Calculated properties

| formula | space group | functional | result |
|---|---|---|---|
| magnesium manganese chromium oxide (MgMn3CrO8) | No. 8 | r2SCAN+U | mean Bader basin volume (Mg) 5.4 Å³; mean Bader basin volume (Mn) 7.2 Å³; mean Bader basin volume (Cr) 7.8 Å³; mean Bader basin volume (O) 13.4 Å³ |
| GaSnBrCl4 | C2/m | r2SCAN+rVV10 | mean Bader basin volume (Ga) 11.0 Å³; mean Bader basin volume (Sn) 24.3 Å³; mean Bader basin volume (Br) 38.6 Å³; mean Bader basin volume (Cl) 34.0 Å³ |
| Sr2Ag4InBi3 | P-4m2 | r2SCAN+rVV10 | mean Bader basin volume (Sr) 21.5 Å³; mean Bader basin volume (Ag) 24.5 Å³; mean Bader basin volume (In) 26.7 Å³; mean Bader basin volume (Bi) 33.7 Å³ |
| Ca-La-Al compound Ca3LaAl8 | No. 156 | r2SCAN | mean Bader basin volume (Ca) 14.5 Å³; mean Bader basin volume (La) 24.3 Å³; mean Bader basin volume (Al) 23.9 Å³ |